Calculations on the (11-20) ZrRuN$_{2}$ surface (R-3m) (5.0 Å film) with GGA-PBE yield a γ$_{surf}$ of 2.83 J/m². Calculations on the (010) Ta$_{2}$WMo$_{2}$ surface (Fmmm) (6.9 Å film) with PET-OMAD-S (machine-learned potential) yield a γ$_{surf}$ of 2.94 J/m². With PET-OMat-S (machine-learned potential), we obtain for the (100) PtNiSi$_{2}$ surface (Pmn2$_{1}$) (3.5 Å film) a γ$_{surf}$ of 1.44 J/m². Calculations on the (110) surface of galena (PbS) (8.5 Å film) with LDA (VWN) (remark: doubtful: it includes the strain energy of another functional's geometry) yield a γ$_{surf}$ of 0.45 J/m². Calculations on the (110) surface of MoCrAl (I4mm) (8.8 Å film) with SevenNet-l3i5 (machine-learned potential) yield a γ$_{surf}$ of 1.95 J/m². Calculations on the (110) IrRhAl$_{2}$ surface (P4/mmm) (4.2 Å film) with optB88-vdW (remark: doubtful: it includes the strain energy of another functional's geometry) yield a γ$_{surf}$ of 2.14 J/m². With PBE+D3, we obtain for the (11-20) Ga$_{2}$Al$_{3}$As$_{4}$Sb surface (R3m) (4.1 Å film) (remark: doubtful: it includes the strain energy of another functional's geometry) a γ$_{surf}$ of 0.67 J/m². Calculations on the (101) surface of Ta2Si (I4/mcm) (9.7 Å film) with PET-OMAD-S (machine-learned potential) yield a γ$_{surf}$ of 2.74 J/m². With r²SCAN, we obtain for the (11-20) high-pressure rhombohedral KO$_{3}$Cl surface (8.6 Å film) a γ$_{surf}$ of 0.18 J/m². Calculations on the (010) TaNb$_{2}$CN$_{2}$ surface (Imm2) (8.8 Å film) with GGA-PBEsol (remark: doubtful: it includes the strain energy of another functional's geometry) yield a γ$_{surf}$ of 1.78 J/m². Calculations on the (100) LaIrSi$_{3}$ surface (I4mm) (6.4 Å film) with GGA-PBEsol yield a γ$_{surf}$ of 1.44 J/m². Calculations on the (010) CoNiGeSi surface (Pmc2$_{1}$) (5.8 Å film) with GGA-PBEsol yield a γ$_{surf}$ of 2.27 J/m².